When a sheet of MoReSe4 [Cm] (2 layers) is calculated with r²SCAN, the work function is 4.31 eV.